r²SCAN gives Si4N5 [R-3, No. 148] a mass density of 2.92 g/cm3, an energy above the convex hull of competing phases of 105 meV per atom and a cohesive energy (E_coh) of 5.88 eV atom⁻¹. r²SCAN predicts that CdIn3GeN5 [C2221, No. 20] has a mass density of 6.84 g/cm3, an energy above the convex hull of competing phases of 26 meV per atom and a cohesive energy (E_coh) of 3.69 eV atom⁻¹. r2SCAN+rVV10 gives LiGa3Al2Te2Se6 [C2] a mass density of 4.62 g/cm3, an energy above the convex hull of competing phases of 33 meV per atom and a cohesive energy (E_coh) of 3.62 eV atom⁻¹. r2SCAN+rVV10 gives Hg3Cd8MoAsTe8Se3 [P1, No. 1] a mass density of 6.31 g/cm3, an energy above the convex hull of competing phases of 151 meV per atom and a cohesive energy (E_coh) of 2.39 eV atom⁻¹. r²SCAN predicts that niobium subcarbide (Nb2C) [Pbcn, No. 60] has a mass density of 7.80 g/cm3, an energy above the convex hull of competing phases of 17 meV per atom, a cohesive energy (E_coh) of 7.40 eV atom⁻¹ and a total density of states (TDOS) at EF of 0.38 per eV per atom. In the lab, Nb2C (hexagonal) shows a density of 7.8 g/cm³ (298 K). In the lab, Nb2C (hexagonal, P63/mmc) shows a cohesive energy of 8.1 eV per atom (atomization energy from thermochemical data at 298 K). r²SCAN gives Ti2NbIn2N2 [R3m] a mass density of 7.36 g/cm3, an energy above the convex hull of competing phases of 116 meV per atom, a cohesive energy (E_coh) of 5.36 eV atom⁻¹ and a total density of states (TDOS) at EF of 0.38 per eV per atom. r²SCAN gives Cs2TeBrClF4 [C2/c, No. 15] a mass density of 3.84 g/cm3, an energy above the convex hull of competing phases of 32 meV per atom and a cohesive energy (E_coh) of 3.32 eV atom⁻¹. r²SCAN predicts that CoNi [R-3m, No. 166] has a mass density of 9.21 g/cm3, an energy above the convex hull of competing phases of 47 meV per atom, a cohesive energy (E_coh) of 4.64 eV atom⁻¹ and a total density of states (TDOS) at EF of 1.19 per eV per atom. r²SCAN gives Zr2BeB3 [R-3, No. 148] a mass density of 5.65 g/cm3, an energy above the convex hull of competing phases of 10 meV per atom, a cohesive energy (E_coh) of 6.49 eV atom⁻¹ and a total density of states (TDOS) at EF of 0.23 per eV per atom. r²SCAN predicts that Rb3Sc8S12 [P-3m1, No. 164] has a mass density of 3.18 g/cm3, an energy above the convex hull of competing phases of 14 meV per atom, a cohesive energy (E_coh) of 5.12 eV atom⁻¹ and a total density of states (TDOS) at EF of 0.30 per eV per atom. r²SCAN predicts that YGaSn2 [Pmma, No. 51] (no spin) has a mass density of 6.66 g/cm3, a cohesive energy (E_coh) of 3.64 eV atom⁻¹ and a total density of states (TDOS) at EF of 0.495 per eV per atom. r²SCAN gives WO3 [P63] a mass density of 6.44 g/cm3, an energy above the convex hull of competing phases of 11 meV per atom and a cohesive energy (E_coh) of 6.43 eV atom⁻¹. In experiments on WO3 (P21/c), the density is 7.16 g/cm³ (crystalline, approximate) and the cohesive energy is 2439.8 kJ/mol (enthalpy of atomisation at 298.15 K). r2SCAN+rVV10 predicts that PtSnTe [Pca21, No. 29] has a mass density of 10.57 g/cm3, an energy above the convex hull of competing phases of -98 meV per atom and a cohesive energy (E_coh) of 4.56 eV atom⁻¹. r²SCAN predicts that Ga4Nb3O14 [P-1, No. 2] has a mass density of 5.62 g/cm3, an energy above the convex hull of competing phases of 80 meV per atom and a cohesive energy (E_coh) of 5.72 eV atom⁻¹. r²SCAN predicts that Mg3VRh4 [Im-3m] has a mass density of 7.84 g/cm3, a cohesive energy (E_coh) of 4.46 eV atom⁻¹ and a total density of states (TDOS) at EF of 0.298 per eV per atom. SCAN gives Ti3Cd2C2 [R-3m] a mass density of 6.54 g/cm3 and a total density of states (TDOS) at EF of 0.32 per eV per atom.